1. unsaturated bond on a Ge atom bonded to three other Ge atoms, close to the interface of HfO₂ on Ge(001), 0.7 Å into the Ge from interface 2, the lower (001) face of Ge against HfO2, total charge 0, reaction: Ge-H → bare Ge + H in a nearby bond: RPBE (remark: one path at one site in one model; not checked against measurements) Ea,fwd 1.50 eV, backward barrier 0.41 eV, ΔE = E_final − E_initial 1.09 eV
2. O3≡Ge• dangling bond near the GeO₂/Ge(110) interface, 2.0 Å into the amorphous GeO2 from interface 2, total charge 0, reaction: Ge• + H2 → Ge-H + H: LC-ωPBE (remark: one path at one site in one model; not checked against measurements) Ea,fwd 1.05 eV, backward barrier 0.13 eV, ΔE = E_final − E_initial 0.93 eV
3. O vacancy near the interface of amorphous Al₂O₃ on one-layer WSe₂, 1.7 Å into the amorphous Al2O3 from interface 1, total charge 0, reaction: the O vacancy + H2 → 2 H on its cations: HISS (remark: one path at one site in one model; an end point may not be fully relaxed; may include a change elsewhere in the stack; not checked against measurements) Ea,fwd 1.17 eV, backward barrier 1.91 eV, ΔE = E_final − E_initial -0.74 eV
4. V_O near the orthorhombic HfO₂(100)/amorphous SiO₂ interface, 1.9 Å into the amorphous SiO2 from interface 1, total charge 0, reaction: Si-Si + H2 → Si-H + H-Si: DFT (r2SCAN) (remark: one path at one site in one model; may include a change elsewhere in the stack; not checked against measurements) Ea,fwd 2.38 eV